hexagonal Gd2O3 (P-3m1), -4.5% uniaxial strain along [1-100], other dimensions held | DFT (r2SCAN) | maximum site-projected spin moment 6.815 μB | elastic strain energy 23.97 meV/atom | uniaxial normal stress (compression negative) -12.44 GPa
ordered Ta0.5Nb0.5O2 (P21/c, #14), (010) in-plane biaxial strain of -0.5% | DFT (r2SCAN) | electronic density of states near the Fermi level (within about 0.4 eV) 0.383 states/eV per atom | elastic strain energy 0.474 meV/atom | half-trace of the in-plane stress tensor (compression negative) -1.397 GPa